Calculated properties

With MACE-MPA-0 (machine-learned potential), we obtain for Ti3MoAl8 in Amm2 a K0 of 131 GPa.

Calculations on B2 IrAl in Pm-3m (uniaxial strain ∥ [111]: -1%) with MACE-MPA-0 (machine-learned potential) yield a mean atomic volume of 13.6 Å^3/atom.

With DFT (PBE), we obtain for a nanosheet of VNbS4 (+2% uniaxial strain along the shortest lattice vector) a lattice parameter a of 3.348 angstrom, a b-axis length of 5.626 angstrom, a mean nearest-neighbour distance of 2.413 angstrom, a geometric thickness (center to center of the outermost atoms) of 3.087 angstrom, a smallest first-neighbour distance of sulfur of 2.397 angstrom and a longest S bond length in the first coordination shell of 2.475 angstrom.

Calculations on WReTe4 in P-6m2 (at 4 GPa) with DFT (PBE) yield an electronic DOS in a window of about ±0.2 eV centered on the Fermi energy of 0.568 states/eV per atom, an electron spin polarization in an energy window around EF of 27.08 % and a maximum local spin moment of 0.484 μ_B.

With DFT (PBE), we obtain for CSiO4 in F222 a CBM effective mass of 0.59 m_e.

Calculations on ordered Rb0.5K0.5Re2As2 in C2/m (+1.5% (010) biaxial strain, out-of-plane dimension fixed) with DFT-LDA yield a computed energy band gap of 0.00 eV.

With RPBE, we obtain for LaNi2PbSi in I4mm (remark: doubtful: it includes the strain energy of another functional's geometry) a ΔHf of -0.38 eV atom⁻¹.

With DFT-LDA, we obtain for Hf2Sn2S5Se3 in Pm (remark: doubtful: it includes the strain energy of another functional's geometry) a ΔHf of -0.94 eV atom⁻¹.

Calculations on GaAl2As3 in I-4m2 with WC yield a computed energy band gap of 1.18 eV.

Calculations on NiSi2 in Fm-3m (+1.5% biaxial strain in the (001) plane, other dimensions held) with MACE-MPA-0 (machine-learned potential) (remark: without LO-TO splitting) yield a top zone-centre optical mode of 262 cm⁻¹.

Calculations on Li6CdCl8 in Fm-3m with PBE0@PBE yield a computed lowest direct bandgap of 6.440 eV.

Calculations on MnFe4Pd2Ni3 in P4mm (uniaxial strain ∥ [100]: +1.5%) with DFT (PBE) yield an electronic DOS in a window of about ±0.2 eV centered on the Fermi energy of 0.812 states/eV per atom, an electron spin polarization in an energy window around EF of -58.07 %, a maximum local spin moment of 3.541 μ_B, an energy difference ΔE with respect to the unstrained lattice of 1.706 meV/atom and a uniaxial stress (tension positive) of 2.809 GPa.